First-principles data

Compound & Space group & Functional & Harmonic mean of the directional hole effective masses [m_e] \\
\hline
InAlAc₂Te₄ & Pm, #6 & TM & 0.291 \\